At the DFT-PBEsol level, a neutral hydrogen interstitial defect in ordered CdS₀.₇₅Se₀.₂₅ (P3m1) (vs. pure elements, 32 atoms/cell) shows an energy of formation of 1.58 eV.

At the SevenNet-l3i5 (machine-learned potential) level, a neutral H interstitial in SnGeO4 (Cmmm) (24-atom cell, from the pure elements) shows an energy of formation of 0.53 eV.

At the DFT (LDA) level, a neutral tungsten-on-tellurium antisite (site 1 of 3) in WMoSTe₃ (P3̄m1) (vs. pure elements, 36 atoms/cell) (remark: doubtful: it includes the strain energy of another functional's geometry) shows an energy of formation of 4.39 eV.

According to DFT-PBE, a neutral palladium-on-platinum antisite in platinum palladium silicide PtPdSi (F4̄3m) (vs. pure elements, 24 atoms/cell) has an energy of formation of 0.18 eV.

According to WC, a neutral native tantalum interstitial in lithium tantalum oxide Li₅TaO₅ (C2/m) (vs. pure elements, 33 atoms/cell) (remark: doubtful: it includes the strain energy of another functional's geometry) has an energy of formation of 4.83 eV.

According to SevenNet-l3i5 (machine-learned potential), a neutral As-on-P antisite in CuAu-ordered Ga2PAs (P-4m2) (32-atom cell, from the pure elements) has an energy of formation of 0.14 eV.

At the SCAN level, a neutral hydrogen interstitial defect in 4H-tin diselenide ((0001) biaxial strain ε = -3%, 24-atom cell, Se-rich limit) (remark: doubtful: it includes the strain energy of another functional's geometry) shows an energy of formation of 0.87 eV.

At the PBE+D3(BJ) level, a neutral sulfur-site vacancy (site 2 of 5) in WMo₃S₅Se₃ (Cm) (vs. pure elements, 24 atoms/cell) shows an energy of formation of 3.48 eV.

According to DFT-PBEsol, a neutral Si-on-Cr antisite in Cr3Si (Pm-3n) (32-atom cell, Si-rich) has an energy of formation of 0.30 eV.

According to DFT (LDA), a neutral tellurium-on-bismuth antisite (site 1 of 3) in a sheet of Bi₃SbTe₆ (vs. pure elements, 20 atoms/cell) has an energy of formation of 1.14 eV.

At the PET-OMat-S+D3(BJ) (machine-learned potential) level, a neutral Sc vacancy (site 1 of 3) in Sc3BiO6 (R3) (40-atom cell, from the pure elements) shows an energy of formation of 10.59 eV.

According to SevenNet-0 (machine-learned potential), a neutral nitrogen-site vacancy (site 2 of 4) in ordered Ga₀.₂₅Al₀.₇₅N (Cm) (32-atom supercell at -2.25% equibiaxial strain in (001) ({10-11} in the parent's Miller-Bravais indices), pure elements as reservoirs) has an energy of formation of 5.37 eV.